Calculated properties

| compound | symmetry | system | functional | remark | maximum zone-center phonon frequency (no LO-TO splitting) [1/cm] |
|---|---|---|---|---|---|
| WVN2 | Pmm2 | - | DFT (PBEsol) | without LO-TO splitting | 650 |
| RbLiTa2O6 | R3m | - | SevenNet-l3i5 (machine-learned potential) | without LO-TO splitting | 901 |
| ordered Cd₀.₅Hg₀.₅S | P6̄m2 | - | DFT (LDA) | without LO-TO splitting | 279 |
| LiH2OCl | Cmcm | +1.5% biaxial strain in the (100) plane, other dimensions held | DFT (r2SCAN) | without LO-TO splitting | 3533 |
| CsCl-type ThBi | - | on the lattice of ThSb | PBEsol+SOC | without LO-TO splitting | 118 |
| ordered W₀.₅Mo₀.₅Se₂ | Pmmn | - | GFN1-xTB (tight binding) | without LO-TO splitting | 305 |
| ScGaAl₄N₆ | P3m1 | - | SevenNet-0 (machine-learned potential) | without LO-TO splitting | 795 |
| RbLiNb₂O₆ | R32 | - | MACE-MPA-0 (machine-learned potential) | without LO-TO splitting | 854 |